DFT results

compound & space group & system & theory & remark & result & expt. \\
\hline
CSi$_{3}$ & Fmm2 & neutral V$_\text{C}$ defect, 32-atom cell, C-rich & PBE & - & defect formation energy 0.6 eV & - \\
In$_{5}$GaN$_{4}$As$_{2}$ & P31m & Si$_\text{As}$ defect, 1 in 6 & PBEsol+D3 & doubtful: it includes the strain energy of another functional's geometry & substitution energy 1.6 eV & - \\
CdSnO$_{3}$ & R32 & Bi$_\text{Sn}$ defect, 1 in 6 & PBEsol & - & theoretical gap between filled and empty levels 0.000 eV & - \\
NiAs-type MnSb & P63/mmc & (10-10) surface, 10.6 Å film & PET-OMat-S (machine-learned potential) & - & surface energy 0.8 J/m2 & - \\
(100) Li$_{2}$CaSiO$_{4}$ surface & I$\bar{4}$2m & 12.6 Å film & revPBE & - & electron affinity 2.6 eV & - \\
(001) Sc$_{2}$AlAs$_{3}$ surface & Immm & 11.5 Å film & PBEsol & doubtful: it includes the strain energy of another functional's geometry & surface energy 1.2 J/m2 & - \\
Ga2AlP3 & Imm2 & (100) surface, 11.7 Å film & PBE & - & surface energy 0.8 J/m2 & - \\
ReFeAs & P$\bar{6}$2m & Ge$_\text{As}$ defect (3-fold site), 1 in 9 & PBE & - & lattice constant a 5.921 Å; lattice constant c 3.906 Å; mean distance from the doped site to its 3 nearest neighbours 2.286 Å; change in volume per atom -0.070 % & - \\
Ga3AlAs3Sb & Pm & neutral Sb interstitial, 32-atom cell, from the pure elements & PET-MAD-S 1.6+D3(BJ) (machine-learned potential) & - & defect formation energy 3.6 eV & - \\
RuAl2 & I4/mmm & neutral Al vacancy, 27-atom cell, Al-rich & MACE-MPA-0 (machine-learned potential) & - & defect formation energy 2.0 eV & - \\
CuNi$_{3}$Sn$_{2}$ & - & thin (001)-oriented layer, about 13 Å thick ({001} on the underlying tetragonal axes) & LDA & - & density of states within about 0.2 eV of the Fermi level 0.701 states/eV per atom & - \\
Ga4AsSb3 & Amm2 & neutral As vacancy, 32-atom cell, from the pure elements & PET-OMat-S (machine-learned potential) & - & defect formation energy 2.7 eV & - \\
Cd$_{2}$SeTe & P3m1 & - & PBEsol & - & volume 31 Å³/atom & - \\
3C-SiC & - & P$_\text{C}$ defect, 1 in 16 & PBE0 & doubtful & net spin moment of the cell 0.250 μB; largest spin moment on one atom 0.004 μB & - \\
(100) C54-TiSi$_{2}$ surface & - & 9.5 Å film & PBEsol & - & density of states within about 0.2 eV of the Fermi level 0.558 states/eV per atom & - \\
(11$\bar{2}$0) InAu$_{2}$Bi surface & P$\bar{6}$m2 & 8.8 Å film & PW91 & doubtful: it includes the strain energy of another functional's geometry & surface energy 0.5 J/m2 & - \\
V$_{2}$CoNiSi$_{2}$ & R3m & neutral v$_\text{Ni}$ defect, 24-atom cell & PBEsol & - & net spin moment of the cell 0.001 μB; largest spin moment on one atom 0.000 μB & - \\
Mg2LaTaO6 & R-3 & (11-20) surface, 5.6 Å film & MACE-MPA-0+D3(BJ) (machine-learned potential) & - & surface energy 1.1 J/m2 & - \\
(11$\bar{2}$0) LuAlO$_{3}$ surface & R3c & 5.2 Å film & PBE+D4 & - & theoretical band gap 3.3 eV & - \\
KNa$_{2}$AuO$_{2}$ & Pnnm & neutral V$_\text{K}$ defect, 24-atom cell & r2SCAN & - & largest spin moment on one atom 0.134 μB & - \\
SnO & Pmn2$_{1}$ & atomically thin sheet, 2 layers & PBE+D3(BJ) & - & cleavage energy 0.4 J/m2 & - \\
MoSTe & P3m1 & vanadium-for-Mo substitution (site 4 of 4), 8.33% V & rev-vdW-DF2 & doubtful & lattice constant c 26.32 Å & - \\
A15 Mo$_{3}$Ga & Pm$\bar{3}$n & Zn$_\text{Ga}$ defect, 25% Zn & TPSS & - & density of states within about 0.4 eV of the Fermi level 0.447 states/eV per atom & - \\
Pd$_{6}$SiGe$_{2}$ & P$\bar{6}$ & - & PET-OMat-S (machine-learned potential) & - & shear modulus (Hill average) 41.66 GPa; Young's modulus (Hill average) 114.4 GPa; highest zone-centre vibration of the computed cell 302.5 cm⁻¹; energy of mixing from Pd2Ge and Pd2Si in the P-62m structure 6.942 meV/atom & - \\
(11$\bar{2}$0) BeTiCTe surface & R3m & 5.0 Å film & PBE & doubtful: the cells may differ in a second way, such as a distortion that only some of them made, so their differences needn't come from the stated change & electron affinity 4.0 eV & - \\
InGaP2 & P3m1 & (11-20) surface, 4.0 Å film & r2SCAN & - & theoretical band gap 2.2 eV & bulk InGaP2 (phase not stated): band gap 1.8 eV \\
InGa$_{7}$Se$_{8}$ & P1 & neutral V$_\text{Ga}$ defect (site 4 of 7), 32-atom cell, from the pure elements & PET-OMat-S+D3(BJ) (machine-learned potential) & - & defect formation energy 2.2 eV & - \\
RuCoNiGe6 & Imm2 & - & PBEsol & - & volume 15 Å³/atom & - \\
Rb$_{2}$PdTe$_{2}$ & Immm & - & rev-vdW-DF2 & doubtful: it includes the strain energy of another functional's geometry & energy of formation -0.7 eV/atom & - \\
Zn$_{2}$Ge$_{2}$AsP$_{3}$ & C2 & - & PBE & - & mean electron mass 0.07 m_e & - \\
(110) chalcopyrite MgGeAs$_{2}$ surface & - & 6.3 Å film & LDA & - & surface energy 0.8 J/m2 & - \\
(001) VPtNi surface & C2/c & 8.5 Å film & AM05 & - & density of states within about 0.2 eV of the Fermi level 1.115 states/eV per atom & - \\